Compound  Symmetry  System  experimental value  Method  Remark  Result
BaZnAsF  P4/nmm  (100) surface, 8.4 Å film  -  LDA  -  CBM depth below vacuum 2.88 eV
NbMoReS6  Cm  sheet, 1 layer  -  r²SCAN+D3(BJ)  -  ionization potential (IP) 5.83 eV
(111) body-centered cubic molybdenum surface  -  film thickness 5.4 Å  Mo (Im-3m): mean surface energy 1.96 J/m² (solid at melting point)  PBE  doubtful: it includes the strain energy of another functional's geometry  γ$_{surf}$ 3.11 J/m²
indium mononitride  F$\bar{4}$3m, No. 216  -  a = 4.98 Å (3C, 298 K), density 6.97 g/cm³ (cubic, X-ray)  PBEsol  -  cell length a 4.980 Å; ρ 6.929 g/cm³; mean NN distance 2.156 Å; mean bond length at the In site for 4-fold coordination 2.156 Å
(100) B19 MoIr surface  -  film thickness 11.1 Å  -  PBE  -  workfunction 4.80 eV
SnGe  F-43m  -  -  rev-vdW-DF2  doubtful  density of states within about 0.2 eV of the Fermi energy 0.069 states/eV per atom
(11$\bar{2}$0) InAu$_{2}$Bi surface  P$\bar{6}$m2, No. 187  film thickness 8.8 Å  -  PBE  doubtful: it includes the strain energy of another functional's geometry  γ$_{surf}$ 0.52 J/m²
Al$_{5}$InP$_{5}$As  R3, No. 146  -  -  HSE06@PBE  -  theoretical bandgap energy 2.59 eV